With PBEsol, we obtain for CeNi5As3 (Cmcm, #63) a PBEsol gap of the bands other than f, at the valence in the Hubbard-I limit of 0.0 eV.